We ran r2SCAN+rVV10 on Al(NMe2)3 adsorbed on fluorinated α-Al2O3(0001), with 15.3 bridging F per nm² (molecularly adsorbed at 0.73 per nm²) and found that its Q_Bader(adsorbate), net is 0.05 e and its vacuum level shift upon adsorption is 0.02 eV.